Computed values

Crystal & Space group & System & Method & Result \\
\hline
rhombohedral Mn₂Fe₄CdPb & #166 & - & PBEsol & density of states within about 0.2 eV of the Fermi energy 1.226 states/eV per atom; spin polarization ratio near the Fermi energy -40.90 %; maximum site-projected spin moment 2.583 Bohr magnetons \\
rhombohedral CoCuSi₄ & #166 & - & r2SCAN & density of states within about 0.2 eV of the Fermi energy 0.254 states/eV per atom \\
orthorhombic Ni₂CuSn & #40 & +1.2% biaxial strain parallel to (001) & PBE & density of states within about 0.2 eV of the Fermi energy 0.602 states/eV per atom \\
CaBe2Ge2-type SrPt₂As₂ & - & -2.4% biaxial strain parallel to (100) & PBEsol & density of states within about 0.2 eV of the Fermi energy 0.511 states/eV per atom; average in-plane stress (σ_xx + σ_yy)/2 (tensile > 0) -3.775 GPa \\